| Formula | Symmetry | System | Method | Remark | Substitutional energy [eV] |
|---|---|---|---|---|---|
| In₆AlN₇ | R3m, no. 160 | gallium replacing aluminum (Ga_Al), 1-in-4 replacement | DFT-HSE06 | - | 1.5 |
| CdHg3Se3Te | R3m | Bi substituting for Hg, 1 in 12 | rev-vdW-DF2 | doubtful: it includes the strain energy of another functional's geometry | 0.5 |
| CaRhAl₅ | P4/mmm, no. 123 | lead replacing aluminum (Pb_Al) (12-fold site), 1-in-20 replacement | rev-vdW-DF2 | doubtful: it includes the strain energy of another functional's geometry | 0.3 |
| ZrTi2Sn2S10 | P3m1 | Br substituting for S (site 6 of 10), 1 in 30 | r2SCAN+rVV10 | doubtful | 0.2 |
| ScTe | P6₃/mmc, no. 194 | bromine replacing tellurium (Br_Te) (site 2 of 2), 1-in-16 replacement | DFT (LDA) | - | 0.4 |
| Ag₅Sn₂ | P1̄, no. 2 | gold replacing silver (Au_Ag) (next to 8 Ag and 4 Sn), 1-in-20 replacement | DFT-PBEsol | - | -0.2 |
| MgZn3S4 | P-43m | Cl substituting for S, 1 in 16 | DFT-PBEsol | - | 1.5 |
| MgBi2O6 | P42/mnm | Sc substituting for Bi, 1 in 8 | vdW-DF2 | doubtful: it includes the strain energy of another functional's geometry | -4.9 |